First-principles data

## CoMgSe2 in P-4m2
DFT-r2SCAN results
magnetization M: 0.00 μB per atom

## V5Fe3O12 in R3
r2SCAN+U results
formation energy: -2.21 eV/atom

## MnTlO4 in Pnma
DFT-HSE06 results
computed smallest direct band-gap energy E_g,dir: 2.13 eV

## CaNaF3 in P63/mmc
DFT-HSE06 results
magnetization M: 0.00 μB per atom

## Ca2Si3 in P3m1
DFT-r2SCAN results
formation energy: -0.23 eV/atom

## ZnW4B4 in Immm
DFT-PBE results
D_calc: 14.25 g/cm^3
cohesion energy: 6.87 eV/atom
density of states at the Fermi level: 0.31 per eV per atom

## U5N4S in R-3m
DFT-r2SCAN results
formation energy: -1.53 eV/atom

## TaBa2TlO6 in Fm-3m
DFT-r2SCAN results
D_calc: 8.38 g/cm^3
formation energy ΔE_cp relative to the most competing phases: -35 meV/atom
cohesion energy: 5.79 eV/atom